When HgCd₂S₂Te (space group P3m1, #156) is calculated with r2SCAN meta-GGA, the formation energy is -0.48 eV/atom.
When a 2D sheet of GeCrTe₃ (space group R-3, #148) (2 layers thick) is calculated with rev-vdW-DF2, the highest spin moment of any atom is 3.014 Bohr magnetons.
When Bi2Sb2STe5 (space group Pm) is calculated with PBE+D3(BJ) (remark: doubtful: the gap is so narrow that the bands may be inverted), the me* is 0.17 mₑ.
We ran r2SCAN meta-GGA on a (110)-oriented surface of CsCl-type LaMg (8.4 Å thick film) and found that its near-Fermi-level density of states (DOS, window half-width ≈ 0.2 eV) is 0.943 states/eV per atom.
We ran DFT (PBEsol) on Y₄P₂Se₂S (space group P-42m, #111) (remark: doubtful: it includes the strain energy of another functional's geometry) and found that its mixing energy relative to Y₄P₂Se₃ and Y₄P₂S₃ in the P-43m structure is -2.594 meV per atom.
When L12 MgAg3 (space group Pm-3m) is calculated with r2SCAN meta-GGA, the formation energy is -0.13 eV/atom.
When a (010)-oriented surface of Ga₈HfNa (space group C2/m, #12) (9.0 Å thick film) is calculated with DFT (PBEsol), the mean nearest-neighbour distance is 2.689 Å, the separation of the film's two opposite outermost atomic planes is 7.643 Å and the minimum interatomic distance is 2.596 Å.
When Hf2GeSiO8 (space group C2/m) is calculated with DFT (PBE), the formation energy is -2.71 eV/atom.
When a sheet of Sn3Se2S4 (space group P-1) (1 layer) is calculated with PBEsol+D3, the ionization energy is 6.44 eV.
We ran PBE+D3 on the (10-10) surface of 4H-SiC (space group P63mc) (8.0 Å film, hydrogen-capped) and found that its E_vac − E_CBM is 2.29 eV.
We ran HSE06 hybrid DFT on the (11-20) surface of Al5P3As2 (space group R3m) (3.9 Å film) and found that its calculated band gap is 2.84 eV.
When InAlNb₆ (space group Pm-3, #200) is calculated with TPSS (remark: doubtful: the cell and its end members may not have kept one structure), the mixing energy relative to Nb₃Al and Nb₃In in the Pm-3n structure is 2.235 meV per atom.